First-principles data

[rev-vdW-DF2] subsurface N interstitial in NiSi(010) (Ni/Si termination), cell axes with b < a < c, 1.7 N/nm², most stable site within the top 2.15 Å (remark: this method missed its lab check on pure metals; a host atom moved far off its site; metastable, as a structure with a displaced host atom lies lower): energy change on absorbing one nitrogen atom from NH3 gas, leaving 3/2 H2 in the gas phase (negative if energy is released) = 1.94 eV, ΔE relative to on-surface N = 2.16 eV
[BEEF-vdW on rescaled rev-vdW-DF2 geometries] interstitial phosphorus just below the palladium (111) surface, P: 1.7 at./nm², strongest-binding site ≤ 2.15 Å deep (remark: the same calculation in rev-vdW-DF2 missed its lab check on pure metals): energy change on absorbing one phosphorus atom from PH3 gas, leaving 3/2 H2 in the gas phase (negative if energy is released) = -2.16 eV, ΔE relative to on-surface P = -0.44 eV
[RPBE on rescaled rev-vdW-DF2 geometries] O in a subsurface interstitial site below the Si-terminated (021) surface of C49-TiSi2, axes a < c < b, 1.2 O atoms/nm², most stable site up to 2.37 Å deep (remark: the same calculation in rev-vdW-DF2 missed its lab check on pure metals; the real surface would probably be partly covered by its own adatoms; metastable, as a structure with a displaced host atom lies lower): O absorption energy relative to H2O(g) − H2(g) (negative if exothermic) = 1.47 eV, ΔE relative to on-surface O = 2.38 eV
[BEEF-vdW on rescaled rev-vdW-DF2 geometries] subsurface interstitial H under the Al-terminated Al3Ti(110) surface, 1.4 H atoms/nm², most stable site 2.15 to 5 Å deep (remark: the same calculation in rev-vdW-DF2 missed its lab check on pure metals): ΔE_abs for ½ H2(g) → H(abs) (exothermic negative) = 0.28 eV, ΔE relative to on-surface H = 0.28 eV